According to r2SCAN meta-GGA, CaO (P63/mmc) has a NN Ca–O separation of 2.30 angstrom.
At the r2SCAN meta-GGA level, intermetallic Sc₁₂MgFe₆ (Im3̄) shows a shortest Fe–Fe bond length of 2.15 angstrom, a NN Sc–Fe separation of 2.55 angstrom and a NN Sc–Mg separation of 3.23 angstrom.
According to r2SCAN meta-GGA, RbCaPO₄ (P2₁/m) has a NN P–O separation of 1.54 angstrom, a NN Ca–O separation of 2.35 angstrom and a NN Rb–O separation of 2.89 angstrom.
At the r2SCAN meta-GGA level, Ag8In2Ga (C2/m) shows a NN Ag–Ga separation of 2.83 angstrom, a shortest Ag–Ag bond length of 2.87 angstrom and a NN Ag–In separation of 2.87 angstrom.
According to r2SCAN+U, potassium barium vanadium fluoride (KBaVF₆) (P3m1) has a NN V–F separation of 1.94 angstrom, a NN Ba–F separation of 2.74 angstrom and a NN K–F separation of 2.82 angstrom.
According to r2SCAN meta-GGA, intermetallic YSc₅In₄ (P4/mmm) has a NN Sc–In separation of 3.11 angstrom and a shortest Y–Y bond length of 3.31 angstrom.
According to r2SCAN meta-GGA, manganese palladium platinum oxide (MnPdPtO₆) (P3̄1c) has a NN Mn–O separation of 1.93 angstrom, a NN Pd–O separation of 1.99 angstrom and a NN Pt–O separation of 1.99 angstrom.
At the r2SCAN+rVV10 level, scandium monotelluride (P4/nmm) shows a NN Sc–Te separation of 2.91 angstrom.
According to r2SCAN meta-GGA, CuAg8 (Immm) has a shortest Ag–Ag bond length of 2.70 angstrom and a NN Cu–Ag separation of 2.79 angstrom.
At the r2SCAN meta-GGA level, intermetallic Ba₂In₂Sn (C2/m) shows a shortest In–In bond length of 2.79 angstrom, a NN In–Sn separation of 2.88 angstrom, a NN Ba–Sn separation of 3.56 angstrom and a NN Ba–In separation of 3.61 angstrom.
At the r2SCAN+rVV10 level, C₉H₁₃N₃O₄ (P1̄) shows a NN H–N separation of 1.03 angstrom, a NN H–O separation of 1.03 angstrom, a NN C–H separation of 1.08 angstrom, a NN C–O separation of 1.22 angstrom and a NN C–N separation of 1.32 angstrom.
At the r2SCAN meta-GGA level, intermetallic RhZn₃Ga (P2₁3) shows a NN Rh–Ga separation of 2.47 angstrom and a NN Rh–Zn separation of 2.62 angstrom.
At the r2SCAN meta-GGA level, intermetallic NbVRh (Imma) shows a shortest V–V bond length of 2.46 angstrom, a NN V–Rh separation of 2.51 angstrom and a NN Nb–V separation of 2.87 angstrom.
At the r2SCAN+rVV10 level, Cs₃Pb₂I₂Cl₅ (I4/mmm) shows a NN Pb–Cl separation of 2.82 angstrom, a NN Pb–I separation of 3.18 angstrom and a NN Cs–Cl separation of 3.73 angstrom.
According to r2SCAN meta-GGA, silver hafnium sulfide (Ag₃Hf₃S₈) (R3̄m) has a NN Ag–S separation of 2.49 angstrom and a NN Hf–S separation of 2.53 angstrom.
According to r2SCAN+rVV10, ScTi4Te8 (R-3m) has a NN Ti–Te separation of 2.77 angstrom and a NN Sc–Te separation of 2.85 angstrom.